Simulation summary

With r²SCAN molecular dynamics, we obtain for one impact of a neutral 15 eV He atom on bare W(100) slab (incident at 90° to the surface plane, undeflected path 1.45 and 1.35 Å from W atoms at the top and 1.5 Å below it, respectively, target temperature 0 K, depth increasing inward from the highest host atom) (remark: one trajectory, not a mean) an increase in potential energy at t = 243.2 fs of 10.19 eV.

With r²SCAN molecular dynamics, we obtain for the recoil ejection of F from the surface of H-terminated Si(111) (initially one H per surface Si) with 7.8 H atoms per nm² replaced by F (single recoil event of 6.778 eV, outermost F knocked outward at 0° to the surface normal, 1 F-Si bond to the substrate, 1.15 nm² supercell at 0 K) an increase in potential energy at t = 6.83 fs of 1.76 eV, an increase in potential energy at t = 15.28 fs of 3.55 eV, an increase in potential energy at t = 24.37 fs of 4.61 eV, an increase in potential energy at t = 38.71 fs of 5.49 eV and an increase in potential energy at t = 57.13 fs of 5.91 eV.